DFT results

We ran PBEsol on the Ta_Ti defect in cubic SrTiO3 (on 1 of 7 sublattice sites) (remark: doubtful) and found that its net magnetic moment of the simulation cell (spin only) is 0.302 Bohr magnetons and its largest local magnetic moment (spin contribution) is 0.032 Bohr magnetons.

When Cd3SSeTe (100) (space group No. 44) (film 8.9 angstroms in thickness) is calculated with PBE0@PBE, the CBM depth below vacuum is 3.78 eV.